Calculated properties

Calculations on SbP3O9 (space group Cc) with DFT (r2SCAN) yield an electron–LO-phonon coupling constant α_e of 5.51, a Frohlich coupling strength for holes of 12.9 and a mean energy of the longitudinal polar phonons of 55 meV. With DFT (r2SCAN), we obtain for Bi2TbO4Br (space group P4/mmm) an electron–LO-phonon coupling constant α_e of 1.41, an e⁻ polaron binding energy of 62 meV, an electron-polaron mass m_pol of 0.35 m0, a Frohlich coupling strength for holes of 2.82, a binding energy of the hole polaron of 129 meV and a mean energy of the longitudinal polar phonons of 44 meV.